## W(CH$_{3}$)$_{6}$ on the Si-precovered (14.5 atoms nm⁻²), Si-terminated tetragonal WSi$_{2}$(112) surface, supercell area of 1.24 nm²
rev-vdW-DF2 results
remark: this method missed its lab check on clean surfaces; an adsorbed state may be short-lived; the search may have missed a lower arrangement of the layer; it binds differently on the clean surface
ΔE$_{ads}$ relative to the clean surface (positive = weaker adsorption): -0.10 eV

## a bilayer of WSSe (Se-W-S from the bottom) on WSSe (S-W-Se from the bottom) sliding from AbA BcB to AbA CaC stacking, at +2% biaxial strain, sites lettered from the bottom, anions in capitals
DFT-LDA results
remark: not checked against measurements
strained lattice constant a (fixed at the isolated layer's value at this strain): 3.255 angstrom
Δ(V$_{vac}$,top − V$_{vac}$,bottom): 119.2 mV
out-of-plane 2D switchable polarisation (magnitude of ΔP$_{z}$/2): 0.528 pC/m
sliding energy barrier: 17.91 meV per unit cell
area-normalized sliding barrier: 1.953 meV Å⁻²
τ$_{max}$ for interlayer sliding: 533 MPa

## CuAu-I ordered InGaAs2 (space group P-4m2), Zn on Ga's site, an ordered alloy, in its lowest form at each charge
HSE06 hybrid DFT results
remark: not checked against measurements
ΔE$_{form}$ at ε$_{vol}$ = -1.5% (hydrostatic), q = -1, E$_{F}$ at VBM: -4 meV
ΔE$_{form}$ at ε$_{vol}$ = +1.5% (hydrostatic), q = -1, E$_{F}$ at VBM: 3 meV
E$_{form}$(ε$_{biax}$ = -2%) − E$_{form}$(ε$_{biax}$ = 0), (001) plane, q = -1, E$_{F}$ = E$_{V}$: -69 meV
E$_{form}$(ε$_{biax}$ = +2%) − E$_{form}$(ε$_{biax}$ = 0), (001) plane, q = -1, E$_{F}$ = E$_{V}$: 14 meV
E$_{form}$(ε = -1%) − E$_{form}$(ε = 0), uniaxial σ ∥ [100] in tetragonal indexing, q = -1, E$_{F}$ = E$_{V}$: -54 meV
E$_{form}$(ε = +1%) − E$_{form}$(ε = 0), uniaxial σ ∥ [100] in tetragonal indexing, q = -1, E$_{F}$ = E$_{V}$: -22 meV

## Ga(C$_{2}$O$_{4}$)$_{3}$³⁻ (aq), octahedral, singlet, ligand bound by 6 carboxyl O; ligand, in any protonation state: oxalate
ωB97M-V/SMD//B3LYP-D4 with no outer waters results
ε$_{HOMO}$: -9.869 eV
LUMO energy level (E$_{LUMO}$, potentially a diffuse state): 0.958 eV
solvation free energy (continuum model): -1396.9 kJ/mol
μ about the COM: 0.02 D

## 2H-molybdenum ditelluride, point defect H$_\text{i}$
r2SCAN+rVV10 results
number of unpaired electrons per defect of charge +1: 0.0
number of unpaired electrons per defect of charge 0: 1
H local moment for q = 0 (PAW sphere): 0.00 μ_B

## NH$_{2}$/NH-terminated β-Si$_{3}$N$_{4}$(0001) (6.0 NH$_{2}$ nm⁻², 6.0 NH nm⁻²), band of the scissor of BH2 bonded to B and N (2 modes per cell) at the reacting site after the step N-H* + B2H6 → N-B2H5* + H2, 1.5 nm² surface cell
r2SCAN+rVV10 results
remark: such values missed their lab check in r2SCAN+rVV10; the product may have lower forms
intensity-weighted band centre (harmonic): 1189 cm⁻¹
harmonic frequency with H replaced by D: 899 cm⁻¹

## c-indium oxide, nearest-neighbor Ti$_\text{In}$–V$_\text{In}$ pair, first In site 6-coordinate by O, mean 2.18 Å, second In site 6-coordinate by O, mean 2.19 Å, spin-only moments 1 μB (charge +1) and 0 μB (charge 0)
HISS results
remark: one charge is never the lowest (negative U)
mass-weighted lattice relaxation ΔQ between the +1 and 0 charge states: 3.46 amu^½ Å
ΔR$_{max}$ between charge states +1 and 0: 0.14 angstrom

## the reaction RuF5* + AlCl2* → RuF4* + AlCl2F* on Al/Ru-terminated RuAl(110)
RPBE//rev-vdW-DF2 results
remark: this method puts whole depositions too far uphill
reaction energy with each species adsorbed separately: -1.59 eV

## amorphous In-Ga-Zn oxide (In:Ga:Zn = 1:3:6), O atom (bonded to 2 Ga and 1 Zn; 3.76 Å from the defect) at interstitial H (charge -1; as a hydroxyl; nearest metals Zn at 2.4 Å, In at 2.6 Å, Ga at 2.6 Å, Ga at 2.6 Å and Zn at 2.7 Å)
HSE06 on r2SCAN geometries results
remark: such values missed their lab check; a learned potential made the glass; metals trap two of the electrons, and in HSE06 such forms are almost never as stable as charge +1
NQCC C_Q for ¹⁷O: 4.28 MHz

## wurtzite-phase Al$_{0.67}$Sc$_{0.33}$N(0001) layer between two aluminum (111) contacts held at the same potential, 8 cation planes thick, ordered alloy with zigzag chains of the rarer cation, fcc Al strained to fit the film, abrupt single-domain model, polarized from bottom to top, with one N vacancy in the layer of cation plane 2 from the bottom, one per 55 Å², neutral cell
r2SCAN+rVV10 results
remark: not checked against measurements; an electrode reconstructed
vacancy formation energy E$_{f}$ (N$_{2}$ reference at 0 K, no correction): 4.53 eV
electrons transferred from defect to bottom-electrode atoms (Bader): 0.34
number of electrons donated by the defect to the top electrode's own atoms (Bader analysis): 0.04

## clean InAs(111)B-(2×2) surface, reaction Ga(C2H5)3(g) → Ga(C2H5)2* + C2H5* (dissociative adsorption) at two atoms of one trimer (bare As and bare As), 1.92 nm² supercell
HSE06-D3(BJ)//r2SCAN+rVV10 results
remark: r2SCAN+rVV10 missed its lab check on barriers
ΔE‡ (from the adsorbed state): 1.57 eV
E$_{TS}$ relative to separated reactants: 0.44 eV
energetic span of the reaction path (largest rise from any state to a later one): 1.57 eV

## AlGa$_{3}$P$_{4}$ (space group #215), point defect F$_\text{P}$, ordered phase of the alloy
DD-RSH-CAM results
shortest F–Al bond length, q = +2: 1.74 angstrom
F off-site displacement, q = +2: 0.52 angstrom
shortest F–Al bond length, q = 0: 1.78 angstrom
F off-site displacement, q = 0: 1.16 angstrom
shortest F–Al bond length, q = -2: 1.68 angstrom
F off-site displacement, q = -2: 1.21 angstrom